Calculated properties

At the r²SCAN level, Li₂SnTeO₆ (Pnn2) shows a compression modulus of 111 GPa.